crystal & system & functional & remark & result \\
\hline
free-standing (011) slab of polar orthorhombic (Pca21) ZrO2 with 8 cation layers & polar c axis, -3% in-plane biaxial strain, 1 OH⁻ on the P+ face and 1 H⁺ on the P− face per 36 Å² & HSE06 on r²SCAN+rVV10 geometries & not checked against measurements; the bare film is only metastable; it may have no barrier to the lower form; only metastable & formation energy per pair of surface charges from the clean film and H2O (negative when energetically favoured) -4.042 eV \\
freestanding (100)-oriented nonpolar Pbcn Hf0.5Zr0.5O2 thin film with a thickness of 6 cation layers & indices based on a 4.9 × 5.7 × 5.2 Å unit cell, alternating Hf/Zr layers, 1 NH substituted for O per 30 Å² on each side & PBEsol on r²SCAN+rVV10 geometries & not checked against measurements; the bare film is only metastable; it may have no barrier to the lower form; only metastable & substitution energy relative to the clean slab, per O replaced by NH, with NH3 as reactant and H2O as by-product (negative if exothermic) 1.047 eV \\